CrRh2Sn (P4/mmm), Ru substituting for Rh, 1 in 16 by r2SCAN meta-GGA -> electronic density of states near the Fermi level (within about 0.4 eV) 0.572 states/eV per atom, spin polarisation of the electronic states near the Fermi level 59.23 %, total magnetization of the cell 29.09 μB, maximum spin magnetic moment on a single atom 3.507 μB
AuCu2SbS4 (Fmm2) by DFT-LDA -> electronic density of states near the Fermi level (within about 0.4 eV) 0.276 states/eV per atom
InZnAg5 (P4/mmm), Mg-on-In substitution, 1 in 4 by r²SCAN+rVV10 -> electronic density of states near the Fermi level (within about 0.4 eV) 0.301 states/eV per atom
CrRh7 (Fm-3m), Mn substituting for Cr, 1 in 4 by BEEF-vdW -> electronic density of states near the Fermi level (within about 0.4 eV) 1.204 states/eV per atom, spin polarisation of the electronic states near the Fermi level 15.32 %, maximum spin magnetic moment on a single atom 3.547 μB
La2Co2Si (R-3m) by HISS -> electronic density of states near the Fermi level (within about 0.4 eV) 0.744 states/eV per atom
Ir3Ca5O12 (P-62m), Fe-on-Ir substitution, 1 in 6 by r2SCAN meta-GGA (remark: doubtful: the cells may be in different spin or electronic states, so their differences needn't come from the stated change) -> electronic density of states near the Fermi level (within about 0.4 eV) 0.278 states/eV per atom
Ag3Pd (P6_3/mmc), Zn-on-Ag substitution, 1 in 18 by DFT (PBEsol) -> electronic density of states near the Fermi level (within about 0.4 eV) 0.269 states/eV per atom
Sn3SiGe4 (Cm) by r2SCAN meta-GGA -> electronic density of states near the Fermi level (within about 0.4 eV) 0.076 states/eV per atom
Y2PdAuAl4 (Amm2), neutral Y-on-Pd antisite, 32-atom cell by rev-vdW-DF2 -> electronic density of states near the Fermi level (within about 0.4 eV) 0.406 states/eV per atom
Sn3GaPt4Ca2 (P-4m2) by r2SCAN meta-GGA -> electronic density of states near the Fermi level (within about 0.4 eV) 0.458 states/eV per atom
Sn4Ag11Ni (Pmm2) by DFT (PBEsol) -> electronic density of states near the Fermi level (within about 0.4 eV) 0.328 states/eV per atom
Ir3AgLa2Ge4 (C222) by DFT (PBEsol) -> electronic density of states near the Fermi level (within about 0.4 eV) 0.598 states/eV per atom
Pt2SrB (P3_212), N-on-B substitution, 1 in 9 by DFT (PBEsol) -> electronic density of states near the Fermi level (within about 0.4 eV) 0.324 states/eV per atom
Ti2HfGe2 (P4/mbm), neutral C interstitial, 30-atom cell by optB88-vdW -> electronic density of states near the Fermi level (within about 0.4 eV) 0.663 states/eV per atom
Mg4Pd5Cu (P4/mmm), Pt substituting for Pd (next to 4 Cu, 4 Mg and 6 Pd), 1 in 20 by DFT (PBEsol) -> electronic density of states near the Fermi level (within about 0.4 eV) 0.307 states/eV per atom
Sc4Mo4B5C (P1) by HSE06 hybrid DFT -> electronic density of states near the Fermi level (within about 0.4 eV) 0.339 states/eV per atom, ΔE_mix vs. C2/m Sc2Mo2C3 and C2/m Sc2Mo2B3 14.2 meV atom⁻¹